HSE06 predicts that Heusler FeCo2Ge (space group Fm-3m, no. 225) has a near-Fermi-level density of states (DOS, window half-width ≈ 0.4 eV) of 0.132 states/eV per atom, a spin polarization near the Fermi level of 78.37 %, a VRH shear modulus G of 105.5 GPa, an E_VRH of 268.7 GPa, an elastic stiffness c11 of 292.4 GPa and an elastic stiffness c12 of 149.3 GPa.

HSE06 gives Ba2Mg2BiSbH2 (space group P21/m) (2 + 2 superlattice) a ΔEf of -0.79 eV per atom.

LDA predicts that monoclinic CaPt2BiSb (space group P21/m, no. 11) has a near-Fermi-level density of states (DOS, window half-width ≈ 0.4 eV) of 0.466 states/eV per atom.

r2SCAN gives orthorhombic TaTiCo2 (space group Pmmm, no. 47) (3/3 superlattice) a magnetic moment of 0.68 Bohr magnetons per atom.

PBEsol gives YZrCoNiAl (space group Pmm2) (2 + 2 superlattice) a ΔEf of -0.44 eV per atom.

PBEsol predicts that SrMgCoGa2 (space group P4/mmm) (remark: doubtful) has a magnetic moment of 0.04 Bohr magnetons per atom.

r2SCAN gives LaScPd2InGa (space group P2/c) (2 + 2 superlattice) a near-Fermi-level density of states (DOS, window half-width ≈ 0.4 eV) of 0.640 states/eV per atom.

r2SCAN predicts that NaLiTa2O6 (space group R3) (1 + 1 superlattice) has a mh* (harmonic average over directions) of 2.540 m_e.

PET-OMAD-S (machine-learned potential) gives orthorhombic Sc2Zr3Ti3P4 (space group Pmn21, no. 31) (2/2 superlattice) a ΔEf of -1.13 eV per atom.

TASK predicts that tetragonal LiHg2InS4 (space group I-4, no. 82) has a mh* (harmonic average over directions) of 0.515 m_e.

RPA@r²SCAN predicts that rhombohedral VCoNiSi3 (space group R3m, no. 160) has a ΔEf of -0.33 eV per atom.

r2SCAN gives WMoRh2 (space group P4/mmm) a ΔEf of -0.16 eV per atom.

MS-PBEl predicts that orthorhombic LaGaSe2 (space group Pmn21, no. 31) has an E_onset (α = 10 μm⁻¹) of 2.074 eV, a reflectance at 589 nm of 42.21 %, a real refractive index (589 nm) of 4.641, a k at 589 nm of 0.550, a real refractive index (193 nm) of 1.395 and a k at 193 nm of 2.347.

r²SCAN+D3(BJ) gives NbSeSH (space group R3m) (1 + 1 superlattice) a ΔEf of -0.97 eV per atom.

PBEsol gives tetragonal Ti8VMo (space group P4/n, no. 85) (2/2 superlattice) a near-Fermi-level density of states (DOS, window half-width ≈ 0.4 eV) of 1.677 states/eV per atom.

PBEsol predicts that trigonal YLuNi4Sb2 (space group P-3m1, no. 164) (2/2 superlattice) has a ΔEf of -0.62 eV per atom.

RPA@PBEsol gives RhPt2 (space group I4/mmm) (remark: doubtful: it includes the strain energy of another functional's geometry) a ΔEf of -0.02 eV per atom.

LDA predicts that tetragonal CsNaZn2AsP (space group P4mm, no. 99) (1/1 superlattice) (remark: doubtful: it includes the strain energy of another functional's geometry) has a ΔEf of -0.39 eV per atom.

HSE06 gives LaYTa2O8 (space group P2/c) (2 + 2 superlattice) a ρ_calc of 7.615 g cm⁻³, an average nearest-neighbor distance ⟨dNN⟩ of 1.988 Å, a length of lattice vector a of 5.202 Å, a lattice parameter b of 11.25 Å, a lattice constant c of 5.384 Å and a cell angle beta (conventional cell) of 96.54 °.

HSE06 predicts that monoclinic Sc2InAlN4 (space group Pm, no. 6) has a computed bandgap of 2.90 eV.

LDA predicts that MnFeNi4Ga2 (space group P4/mmm) has a magnetic moment of 0.94 Bohr magnetons per atom.

vdW-DF2 predicts that orthorhombic Pd3Ag2Sb (space group Cmmm, no. 65) (remark: doubtful: it includes the strain energy of another functional's geometry) has a ΔEf of 0.03 eV per atom.

PET-OMat-S (machine-learned potential) gives tetragonal ordered PdAl0.5Ga0.5 (space group P4/mmm, no. 123) (1/1 superlattice) a VRH shear modulus G of 35.82 GPa, an E_VRH of 98.68 GPa, a Hill-averaged Poisson ratio of 0.378, a polycrystalline longitudinal sound velocity of 4.588 km/s, an aggregate shear-wave velocity VS of 2.035 km/s and a Debye temperature derived from elastic moduli of 278.1 K.

PET-MAD-S 1.6 (machine-learned potential) predicts that tetragonal AgGa3As2Se2 (space group P-4m2, no. 115) has a bulk elastic modulus of 58 GPa.